Computed values

compound & symmetry & theory & remark & highest-frequency Γ mode without LO–TO splitting [cm-1] \\
\hline
Hf2Li & I4/mmm & RPBE & without LO-TO splitting & 387 \\